r2SCAN run on silicon dangling bond with two O back-bonds and one Si back-bond near the SiO2/Si(110) interface, 1.4 Å into the amorphous SiO2 from interface 1, total charge +1, reaction: Si-H + H in a bond of the channel → bare Si + H2 (remark: one path at one site in one model; the same calculation in HSE06 missed its lab check) finished: E_TS − E_IS = 1.41 eV, activation energy of the reverse reaction = 1.17 eV, reaction energy, ΔE = 0.24 eV
HISS run on regular O atom near the a-SiO2/a-InGaZnO4 interface, 2.2 Å into the amorphous InGaZnO4 from interface 2, total charge +1, reaction: O-H → H on another O, sought towards the channel's middle (remark: one path at one site in one model; not checked against measurements) finished: E_TS − E_IS = 0.75 eV